Simulation summary

| Formula | Space group | System | Theory | Remark | Result |
|---|---|---|---|---|---|
| ordered LaZnSi$_{0.25}$Ge$_{0.75}$ | C2, no. 5 | - | PBEsol | - | average DOS within approximately ±0.4 eV of the Fermi level 0.553 states/eV per atom; Hill-averaged shear modulus G$_H$ 56.25 GPa; Hill-averaged Young's modulus 136.4 GPa; ν (Hill average) 0.212; longitudinal wave velocity of the polycrystalline aggregate 4.811 km s⁻¹; transverse sound velocity v$_t$ of the polycrystalline aggregate 2.907 km s⁻¹ |
| Ir$_{12}$Co$_2$Ni | I4/m, no. 87 | +1.6% (001) biaxial strain | PBEsol | - | average DOS within approximately ±0.4 eV of the Fermi level 1.166 states/eV per atom; spin polarization near the Fermi level -2.04 %; max. atomic spin moment m$_s$ 1.189 μ_B; strain energy per atom 11.78 meV per atom; half-trace of the in-plane stress tensor (compression negative) 8.517 GPa |
| VFe5S8 | Pm | -1.6% biaxial strain in the (001) plane | r2SCAN | - | average DOS within approximately ±0.4 eV of the Fermi level 0.637 states/eV per atom; strain energy per atom 4.474 meV per atom; half-trace of the in-plane stress tensor (compression negative) -2.841 GPa |
| copper indium selenide | R$\bar{3}$m, no. 166 | - | LDA | - | average DOS within approximately ±0.4 eV of the Fermi level 0.441 states/eV per atom |
| molybdenum monocarbide | P6$_3$/mmc, no. 194 | same cell size and shape as MoN | HSE12s+SOC | - | average DOS within approximately ±0.4 eV of the Fermi level 0.255 states/eV per atom |
| LiScPdGe | P4$_2$22, no. 93 | - | PBEsol | - | average DOS within approximately ±0.4 eV of the Fermi level 0.516 states/eV per atom; configurational energy (F$\bar{4}$3m ordering taken as zero) 303.5 meV per atom |
| CaScAl$_4$ | Pmma, no. 51 | - | PBEsol | - | average DOS within approximately ±0.4 eV of the Fermi level 0.526 states/eV per atom |
| 4H(b)-tantalum(IV) selenide | - | -1.2% (10$\bar{1}$0) biaxial strain | rev-vdW-DF2 | - | average DOS within approximately ±0.4 eV of the Fermi level 0.549 states/eV per atom; strain energy per atom 2.124 meV per atom; half-trace of the in-plane stress tensor (compression negative) -1.313 GPa |
| Li$_7$Mn$_5$O$_{12}$ | P2/m, no. 10 | -1% (100) biaxial strain | PBEsol | - | average DOS within approximately ±0.4 eV of the Fermi level 0.271 states/eV per atom; spin polarization near the Fermi level -97.04 %; max. atomic spin moment m$_s$ 2.166 μ_B; strain energy per atom 1.676 meV per atom; half-trace of the in-plane stress tensor (compression negative) -3.194 GPa |
| D024 TiPt3 | P63/mmc | - | HSE06 | - | average DOS within approximately ±0.4 eV of the Fermi level 0.237 states/eV per atom |
| BaFeO$_2$H | P4/mmm, no. 123 | ↑↑↓ | PBEsol | - | average DOS within approximately ±0.4 eV of the Fermi level 0.376 states/eV per atom; spin polarization near the Fermi level -8.77 %; max. atomic spin moment m$_s$ 2.665 μ_B |
| CrSbS$_4$ | - | 2D sheet | r2SCAN | not the ground state | average DOS within approximately ±0.4 eV of the Fermi level 0.348 states/eV per atom; spin polarization near the Fermi level 55.36 %; max. atomic spin moment m$_s$ 2.860 μ_B |